With r²SCAN+rVV10, we obtain for Pm-3m TmMg(110)/F-43m ZnTe(110) a shortest distance across the interface of 2.76 Å and an interface dipole Δ of -0.324 eV. Calculations on I4/mcm W5Si3(110)/I222 Ag2BaSnS4(001) with r²SCAN+rVV10 yield a shortest distance across the interface of 2.32 Å and an interface dipole Δ of -0.144 eV. Calculations on Ia-3 Lu2O3(100)/F-43m BP(100) with r²SCAN+rVV10 yield a shortest distance across the interface of 1.39 Å and an interface dipole Δ of -0.843 eV. With r²SCAN+rVV10, we obtain for Fm-3m Al(100)/Fm-3m RbI(100) a shortest distance across the interface of 3.33 Å and an interface dipole Δ of 0.632 eV.